HSE06 on r²SCAN+rVV10 geometries run on isolated slab with 3 metal-atom layers built from bulk non-polar Pbcn ZrO₂ in the (111) orientation, indexed with a = 5.0 Å, b = 5.6 Å, c = 5.2 Å, no adsorbates (remark: not checked against measurements; the Pbcn crystal isn't quite a minimum; the film left that phase as it relaxed, and what it became depends on the search) finished: surface excess energy per unit area relative to the parent crystal, averaged over both sides = 1.106 J/m^2, excess energy over the monoclinic bulk crystal (space group P21/c) = 666.7 meV per cation, magnitude of the vacuum-level offset between the two faces = 0.00 eV
PBEsol on r²SCAN+rVV10 geometries run on a free-standing (001) film of 8 cation layers cut from polar orthorhombic (Pca21) HfO2, polar axis c, with 2 × (O replaced by 2 F) on each face per 26 Å² cell, faces named by its polarization as cut (remark: not checked against measurements; the film left that phase as it relaxed, and what it became depends on the search) finished: surface excess energy per unit area, averaged over the top and bottom surfaces and referenced to the crystal and free HF and H₂O at 0 K = -1.403 J/m^2, ΔE vs. bulk m-phase (P21/c) and free HF and H₂O at 0 K = -226.7 meV per cation, electron potential energy in vacuum outside the positive polar surface minus that outside the negative one = 0.00 eV
LDA on r²SCAN+rVV10 geometries run on a free-standing (110) film of 2 cation layers cut from tetragonal (P42/nmc) Hf0.5Zr0.5O2, indexed on a 3.6 × 3.6 × 5.2 Å cell, Hf and Zr in alternate planes, with 2 × (O replaced by 2 F) on each face per 26 Å² cell (remark: not checked against measurements; the film left that phase as it relaxed, and what it became depends on the search) finished: surface excess energy per unit area, averaged over the top and bottom surfaces and referenced to the crystal and free HF and H₂O at 0 K = -1.558 J/m^2, ΔE vs. bulk m-phase (P21/c) and free HF and H₂O at 0 K = -1190.6 meV per cation, magnitude of the vacuum-level offset between the two faces = 0.00 eV